First-principles data

DFT (r2SCAN) predicts that interstitial sodium near the interface between amorphous SiO2 and the underlying amorphous InGaZnO4 (1.7 Å into the amorphous SiO2 from interface 2, bonded to 5 O at charge +1) (remark: one site in one model; shallow levels aren't counted) has a stable charge across the gap of amorphous InGaZnO4 of 1 e.
DFT (r2SCAN) predicts that near-interface C_O in an a-HfO2/a-InGaZnO4 stack (1.0 Å into the amorphous InGaZnO4 from interface 2) (remark: one site in one model; shallow levels aren't counted; includes a wider rearrangement of the stack) has a stable charge across the gap of amorphous InGaZnO4 of 6 e.
HISS gives near-interface Ga_Al in an a-Al2O3/a-InGaZnO4 stack (4.9 Å into the amorphous Al2O3 from interface 2, at a site bonded to 5 O) (remark: one site in one model; shallow levels aren't counted) a stable charge across the gap of amorphous InGaZnO4 of 0.00 e.